DFT results

monoclinic InCu<sub>2</sub>Bi [Pm, monoclinic], at a pressure of 8 GPa by PET-OMat-S (machine-learned potential) (remark: without LO-TO splitting) => highest optical phonon frequency at Γ 217 cm^-1
BaSr2MgO [P4/mmm] by HSE => calculated bandgap energy 0.0 eV
tetragonal PoAl<sub>2</sub>S<sub>4</sub> [I4/m, tetragonal] by DD-RSH-CAM => calculated bandgap energy 2.9 eV
tetragonal MgZn<sub>2</sub>Te<sub>3</sub> [P-4m2, tetragonal] by GGA-PBEsol (remark: without LO-TO splitting) => highest optical phonon frequency at Γ 303 cm^-1
KNaLiVTe4 [I-4] by HSE => calculated bandgap energy 1.3 eV
tetragonal Ge<sub>3</sub>Si [P-4m2, tetragonal], ε_[001] = -1.5%, uniaxial by GGA-PBEsol => atomic volume 22 Å³ per atom
RuGe2 [C2/m], at 5 GPa by WC => average DOS within approximately ±0.2 eV of the Fermi level 0.220 states/eV per atom
rhombohedral Sr<sub>2</sub>SI<sub>2</sub> [R-3m, rhombohedral] by rVV10 => lowest Γ-point phonon frequency excluding acoustic modes (imaginary reported as negative) 46.90 cm^-1
cubic Ba<sub>2</sub>IrNiO<sub>6</sub> [Fm-3m, cubic] by r²SCAN => bulk modulus B<sub>0</sub> 144 GPa
monoclinic KNaTl<sub>2</sub>I<sub>4</sub> [P2/m, monoclinic] by r²SCAN => lowest Γ-point phonon frequency excluding acoustic modes (imaginary reported as negative) 22.19 cm^-1, average ε<sub>∞</sub> 3.868, long-wavelength refractive index n<sub>∞</sub> averaged over polarisation directions 1.967
orthorhombic La<sub>2</sub>CdSi [Pmmm, orthorhombic] by optB88-vdW (remark: doubtful) => mean carrier speed at the Fermi energy 2.756 10⁵ m/s
tetragonal LaHg<sub>3</sub>Al [I4mm, tetragonal], at the lattice parameters of LaZn<sub>3</sub>Al by HSE (remark: without LO-TO splitting) => highest optical phonon frequency at Γ 410 cm^-1